DFT results

With harmonic transition-state theory on r²SCAN+rVV10//rev-vdW-DF2, we obtain for the reaction Ru(acac)2* → Ru(CH3C(O)CHC(CH2)O)(acac)* + H* on Ru(10-11) (acac: acetylacetonate) (remark: the same calculation in rev-vdW-DF2 missed its lab check on barriers) a log10 of the forward rate constant in s⁻¹ at 200 °C of 13.0, a log10 of the forward rate constant in s⁻¹ at 300 °C of 13.1, a log10 of the forward rate constant in s⁻¹ at 400 °C of 13.1 and a log10 k$_b$ (s⁻¹ per site, unit coverages) at 300 °C of 5.1.